Task: estimate the SCAN+rVV10 result for Na4CoO4 [P-1] (remark: not the ground state).
Answer: maximum local spin moment 3.141 μ_B

Task: estimate the PBEsol result for La3Pt4Zn3Cd [Cm].
Answer: density of states within about 0.4 eV of the Fermi energy 0.516 states/eV per atom and formation energy referenced to the Immm phases of La3Pt4Zn4 and La3Pt4Cd4 3.241 meV per atom

Q: What does r2SCAN+D3(BJ)-ATM give for the (11-20) surface of ScO [R-3m] (8.2 Å film)?
A: The work function is 2.71 eV.

Q: What does r2SCAN give for Ni substituting for Au in HfZr2PtAu2Al3 [Amm2] (1 in 8)?
A: The energy of substitution is 0.30 eV.

Q: What does r2SCAN+rVV10 give for a Li-for-Ge substitution in spinel nickel germanate (1 of 4 replaced)?
A: The total magnetization of the cell is 13 μ_B and the maximum local spin moment is 1.590 μ_B.

Q: What does PBEsol give for Zr3CuAl3Si2 [P-62m] (remark: without LO-TO splitting)?
A: The highest Γ-point phonon frequency is 369 cm^-1.

Q: What does vdW-DF2 give for Pd3B [Pnma]?
A: The density of states within about 0.4 eV of the Fermi energy is 0.379 states/eV per atom.

Task: estimate the r2SCAN+rVV10 result for a nanosheet of HfSnPtSe6 [R3] (3-layer-thick film).
Answer: electron affinity 4.93 eV

Q: What does HSE06 give for a (001) slab of ordered Rb0.5Li0.5Br [P4/nmm] (thickness t = 9.6 Å)?
A: The electron affinity is 1.42 eV.

Task: estimate the PET-OMat-S (machine-learned potential) result for the (110) surface of Zr3FeN [Cmcm] (12.5 Å film).
Answer: surface energy γ 1.71 J m-2

Q: What does SG4 give for Mg3Y4Ag [P4/mmm]?
A: The density of states within about 0.4 eV of the Fermi energy is 1.014 states/eV per atom.

Task: estimate the PBEsol result for Mn2Fe3Al4 [P-3m1].
Answer: unit-cell edge length a 4.075 Å, unit-cell parameter c 7.405 Å, theoretical density 6.008 g/cm^3, average nearest-neighbor distance ⟨dNN⟩ 2.391 Å and shortest interatomic distance 2.330 Å